Simulation summary

r2SCAN on HSE06 geometries run on alpha-Al2O3 (R-3c), C on O's site next to Zn on Al's site, charge 0, spin 1/2, about C1 symmetry, nucleus: Al with 5 O at 1.87 to 1.98 Å and 1 C at 1.94 Å, 1.94 Å from the atom with the most spin (remark: this charge is never the stable one) finished: ²⁷Al quadrupolar coupling constant = -12.1 MHz, Voronoi atomic spin population ρ = -0.003 electrons
r2SCAN on HSE06 geometries run on wurtzite AlN (P63mc), boron–oxygen defect pair (B_{Al}–O_{N}), charge 0, spin 1/2, about Cs symmetry, nucleus: Al with 4 N at 1.88 to 1.93 Å and 1 B at 2.46 Å, 2.46 Å from the atom with the most spin, mean of 2 alike finished: ²⁷Al quadrupolar coupling constant = -2.26 MHz, Voronoi atomic spin population ρ = 0.063 electrons